Calculated properties

r2SCAN+D3(BJ) predicts that a free-standing 2D crystal of SnSSe (parallel-stacked bilayer, S on top of S) (remark: doubtful) has an E_vac − E_CBM of 5.0 eV.
PBEsol+D3(BJ) gives a free-standing 2D crystal of Sb₂SSeTe (remark: doubtful) an E_vac − E_CBM of 4.8 eV.
LDA predicts that a free-standing 2D crystal of molybdenum diselenide has an E_vac − E_CBM of 3.8 eV.
LDA gives a free-standing 2D crystal of Sb₂SeTe₂ (2L, twist angle 0°, Se aligned over a subsurface Te atom) (remark: doubtful) an E_vac − E_CBM of 4.4 eV.
r2SCAN gives a free-standing 2D crystal of WSSe (remark: doubtful) an E_vac − E_CBM of 4.0 eV.
HSE06@PBE predicts that a free-standing 2D crystal of Hf₂N₂IBr (bilayer, 0° twist, I atop Br) (remark: doubtful) has an E_vac − E_CBM of 4.3 eV.
LDA+SOC predicts that a free-standing 2D crystal of SiSSe (180°-twisted bilayer, Se-on-Se stacking) (remark: doubtful) has an E_vac − E_CBM of 5.8 eV.
PBE+D3(BJ) predicts that a free-standing 2D crystal of InGaSe₂ (180°-twisted bilayer, Se-on-Se stacking) (remark: doubtful) has an E_vac − E_CBM of 4.3 eV.